Calculated properties

Compound & Space group & System & Method & Remark & Result \\
\hline
Sr2Cu3Al & Cm & - & N12 & - & cell volume per atom 21.4 Å³/atom \\
MgZr2In & Fm-3m, No. 225 & - & r2SCAN-L & - & cell volume per atom 21.8 Å³/atom \\
MgHgSe2 & R-3m & - & SG4 & - & lowest ω_opt(Γ) (< 0 if imaginary) 57.24 cm-1 \\
ZrNbTa2Ge2 & P4mm, No. 99 & - & GGA-PBEsol & - & E_form -0.52 eV atom⁻¹ \\
TaGaSeCl4 & C2 & -3% uniaxial strain along [100] & rVV10 & - & lowest ω_opt(Γ) (< 0 if imaginary) 28.58 cm-1 \\
InGa3AsSb3 & R3m, No. 160 & -4.5% biaxial strain in the (0001) plane & GGA-PBEsol & - & mean density of states in a window of roughly ±0.2 eV centred on EF 0.116 states/eV per atom; strain-induced change in total energy 41.91 meV atom⁻¹; half-trace of the in-plane stress tensor (compression negative) -5.438 GPa \\
NaBaAgSnTe2S2 & C2, No. 5 & - & GGA-PBEsol & doubtful & one-third of the trace of the high-frequency dielectric tensor 7.632; direction-averaged n(0) 2.763 \\
LiCo2GaSe4 & I-42m, No. 121 & - & HSE & - & magnetization M 0.00 Bohr magnetons per atom \\
Sr3In2O5Se & P4/mmm, No. 123 & on the lattice of Ba3In2O5Se & HSE & - & ⟨dNN⟩ 2.413 Å; average distance from the Sr site to the atoms in its nearest-neighbour shell 2.918 Å \\
FrKTiCl6 & F-43m, No. 216 & - & PET-MAD-S 1.6 (machine-learned potential) & - & lowest ω_opt(Γ) (< 0 if imaginary) 37.28 cm-1 \\
Be2ZnCdS4 & Pm, No. 6 & - & r²SCAN & - & lowest ω_opt(Γ) (< 0 if imaginary) 64.71 cm-1; one-third of the trace of the high-frequency dielectric tensor 5.293; direction-averaged n(0) 2.300 \\
Zr6GaSi & P-6m2, No. 187 & - & GGA-PBEsol & - & lowest ω_opt(Γ) (< 0 if imaginary) 60.03 cm-1 \\
CdHg4SeTe4 & R3m & +3% biaxial strain in the (11-20) plane & Stillinger-Weber (force field) & without LO-TO splitting & maximum zone-center phonon frequency (no LO-TO splitting) 213 cm-1 \\
BaAl2C2 & P-3m1, No. 164 & - & GGA-PBEsol & - & bulk modulus K 112 GPa \\
Al4CO4 & Cmc21, No. 36 & -0.5% biaxial strain in the (001) plane & HSE & - & calculated energy band gap 5.21 eV \\
NaPt2Se3 & R-3m & - & AK13 & - & electron effective mass 0.50 m_e \\